ordered HgTe0.5Se0.5 in P-4m2 by r2SCAN+D3(BJ)-ATM → energy of mixing from HgTe and HgSe in the F-43m structure 11.34 meV/atom